Simulation summary

Formula; System; Theory; Remark; Result
gas-phase reaction CaCp2 + H2O → CaCp(OH) + CpH; -; r2SCAN-D4//PBE0-D3(BJ); not checked against measurements; enthalpy of reaction at 298 K 63.0 kJ mol⁻¹
gas-phase reaction Hacac → CH3C(O)CHC(CH2)OH + H; Hacac: acetylacetone (enol); r2SCAN+rVV10//PBE0-D3(BJ); not checked against measurements; enthalpy of reaction at 298 K 362.9 kJ mol⁻¹
gas-phase reaction SiCl3OCH3 → SiHCl3 + HCHO; -; PBE0-D3(BJ); -; "enthalpy of reaction at 298 K 203.0 kJ mol⁻¹; ΔS_rxn (298 K, 1 bar) 149 J/(mol K)"
gas-phase reaction AlH2(MeCp) → AlH2 + MeCp; -; CCSD(T)//PBE0-D3(BJ); not checked against measurements; enthalpy of reaction at 298 K 332.7 kJ mol⁻¹
gas-phase reaction MoO2Br2 + SiH(OSiH3)3 → MoH(O)2Br + SiBr(OSiH3)3; "second reactant: a molecular model of a hydride; surface modeled: silica"; r2SCAN-D4//ωB97X-D3(BJ); not checked against measurements; ΔH_rxn at 298 K 44.3 kJ mol⁻¹
the gas-phase reaction GaH2(OMe) → GaH + MeOH; -; CCSD(T)//PBE0-D3(BJ); not checked against measurements; enthalpy of reaction at 298 K 123.5 kJ mol⁻¹
abstraction reaction TiBr4 + SiCl3 → TiBr3 + SiBrCl3 in the gas phase; -; CCSD(T)//ωB97X-D3(BJ); the same calculation in ωB97M-V missed its lab check on transition metals' reaction enthalpies; ΔH_rxn at 298 K -72.8 kJ mol⁻¹
the gas-phase reaction NbI5 → NbI4 + I; -; r2SCAN-D4//PBE0-D3(BJ); not checked against measurements; enthalpy of reaction at 298 K 139.8 kJ mol⁻¹